Within PBEsol on HSE06 geometries, the (Ca_Al + Y_Al) complex in AlN (charge +1, spin 1, about Cs symmetry, nucleus: Al with 4 N at 1.85 to 1.95 Å, 1.95 Å from the atom with the most spin, mean of 2 alike) is found to have a ²⁷Al CQ of 8.14 MHz and a Voronoi spin population of the atom of 0.002 electrons.